Simulation summary

crystal	space group	case	method	log₁₀ σ_Na (ionic, 600 K, 2% of Na sites vacant, value or upper limit) [log₁₀ of S/cm]	activation energy for Na diffusion with 2% Na vacancies from MD with a DFT-corrected potential [eV]
NaErCdF6	P3	element: Na, temperature: 600, vacancies: 2	PET-OMat corrected by r2SCAN, by classical dynamics	-0.94	0.18